[Boltzmann equation in r2SCAN] In2Se3 (Imm2), temperature: 300: lattice thermal conductivity (κ_xx + κ_yy + κ_zz)/3 at 300 K in r2SCAN = 2.48 W m-1 K-1; vs experimental value: In2Se3 (α): thermal conductivity = 1.05 W/(m K) (300 K)
[r2SCAN+D4] Li2Zr(CN2)3 (R-3c), window: 80 800: frequency of the strongest IR mode between 80 and 800 cm⁻¹ = 353 cm-1, IR intensity of the strongest mode between 80 and 800 cm⁻¹ = 2885 km/mol per formula unit, volume-normalized sum of IR mode intensities from 80 to 800 cm⁻¹ = 54.16 km/mol per Å³, fraction of the full-spectrum IR intensity in the strongest line between 80 and 800 cm⁻¹ = 12 %, maximum zone-center phonon frequency without the nonanalytic correction = 2283 cm-1
[r2SCAN+rVV10] HfSiTe4 (Cmc2_1): formation energy from the elements = -0.50 eV atom⁻¹
[r²SCAN] LuRh3B2 (P6/mmm): mean atomic volume = 12.9 Å³/atom
[r2SCAN+rVV10] B4SeS3 (R-3m): formation energy from the elements = -0.41 eV atom⁻¹
[r²SCAN] LuRu2Si2 (I4/mmm): magnetic moment = 0.00 μB/atom
[GGA-PBEsol] Li2ZnMo2N4 (P63mc): formation energy from the elements = -0.62 eV atom⁻¹
[rev-vdW-DF2] ScSeCl (P3m1): mean atomic volume = 24.7 Å³/atom
[r²SCAN] CeIrSb (P6_3mc): mass per unit volume = 10.99 g/cc, cohesive energy E_c = 5.47 eV atom⁻¹, DOS(E_F) = 0.157 per eV per atom
[r²SCAN] V3IrB4 (Pmmm): formation energy from the elements = -0.76 eV atom⁻¹
[r²SCAN] YRu2 (Fd-3m) (remark: the magnetic order is undecided): largest local moment = 0.20 μ_B, magnetic polarization J = 0.07 T, magnitude of the spin polarisation of the Fermi-level density of states = 44 %, energy of the lowest non-ferromagnetic order relative to the ferromagnetic state = 3 meV per magnetic atom
[r2SCAN+rVV10] GeBrF (Pnma): mean atomic volume = 23.0 Å³/atom
[r²SCAN] CaYOs4 (F-43m): largest local moment = 0.39 μ_B, magnetic polarization J = 0.17 T, magnitude of the spin polarisation of the Fermi-level density of states = 17 %, energy of the lowest non-ferromagnetic order relative to the ferromagnetic state = 6 meV per magnetic atom
[r2SCAN+rVV10] PbGa2Te4 (I-4): magnetic moment = 0.00 μB/atom
[r²SCAN] HfO2 (P4_2/nmc): mass per unit volume = 10.50 g/cc, cohesive energy E_c = 7.77 eV atom⁻¹; vs experimental value: HfO2 (phase not stated): density = 10.108 g/cm³ (X-ray diffraction), cohesive energy = 7.815 eV per atom (heats of formation)
[r²SCAN] NaLaTa2O7 (I-4m2): piezoelectric d coefficient for hydrostatic loading = 0.0 pC/N, largest shear component of the piezoelectric tensor d_ij = 5.6 pC/N, maximum thickness-shear electromechanical coupling coefficient k² = 0.2 %